Within r2SCAN, Fe5Li3Te10Y2 in C2/m is found to have an enthalpy of formation of -0.6 eV atom⁻¹.

Ni3Mo8N12 in P-31m was studied in r2SCAN, where its cell volume per atom equals 10 Å3/atom.